Simulation summary

| formula | system | theory | remark | result |
|---|---|---|---|---|
| bare Mo(110) | surface Mo atom (bonded to H and 10 Mo, and to C and Hf of the adsorbate; 0.1 Å above the adsorbate-free surface's top heavy atom; one of 2 alike) beside reacted HfCp2Me2 (split into C11H13Hf (on Mo) and CH3 (on Mo)), coverage 0.89 per nm² | r2SCAN on r2SCAN+rVV10 geometries | other products may be lower | Bader charge on Mo in the ground state 0.10 e; Bader charge of Mo with the core hole (hole charge included) -0.35 e |
| SiO2(101) (α-cristobalite, single SiOH: 4.9 nm⁻²) | Mo atom (in C5MoO5; bonded to 5 C, and to O of the surface) of the adsorbed product of the step Mo(CO)6 → Mo(CO)5* + CO, coverage 0.61 per nm² | r2SCAN on r2SCAN+rVV10 geometries | the product may have lower forms | Bader charge on Mo in the ground state 1.41 e; Bader charge of Mo with the core hole (hole charge included) 1.16 e; Bader electrons gained by the adsorbate upon core-hole creation (overestimates the charge transfer) 0.09 |
| Ru(0001)-(2×2) with 0.25 ML of O in hcp sites | Mo atom (in C6H6Mo; bonded to 6 C, and to O and 3 Ru of the surface) of reacted Mo(C6H6)2 (split into C6H6Mo (on O and Ru) and C6H6 (with no bond to the surface)), coverage 0.99 per nm² | r2SCAN on r2SCAN+rVV10 geometries | other products may be lower | Bader charge on Mo in the ground state 1.11 e; Bader charge of Mo with the core hole (hole charge included) 0.71 e; Bader electrons gained by the adsorbate upon core-hole creation (overestimates the charge transfer) 1.22 |
| molybdenum interstitial in amorphous TiSi | relaxed from the largest voids, mean over sites | DFT (r2SCAN) | a learned potential made the glass | Bader effective charge of Mo at the easiest hop's saddle, positive for electron loss -0.29 e; Bader volume of Mo at the transition state of the easiest hop 17.9 Å^3; μ(Mo) at the saddle point, lowest-barrier hop 0.0 μB; d_NN(Mo) at the saddle point of the lowest-barrier hop 2.40 Å |